formula; space group; case; theory; remark; result; measured
MgPt2Be2; P42/mnm; (110) surface; DFT-PBEsol; -; surface energy per unit area 1.8 J m-2; -
2H-MoS2; P63/mmc; -; r²SCAN+D4; -; E_form -1.0 eV/atom; formation enthalpy -271.8 kJ/mol, or -0.939 eV/atom (molybdenite, 298.15 K)
HfTa4Ru; P4mm; -; DFT-r2SCAN; -; computed band gap 0.0 eV; -
ThMn2Ge2; I4/mmm; -; phonons alone in PBEsol, with the spins held in order, at 300 K; relaxed again to a volume 8% smaller than its try's; "phonon-limited electrical resistivity at 300 K 68.22 μΩ-cm; phonon-limited electron mean free path at 300 K 3.9 nm"; -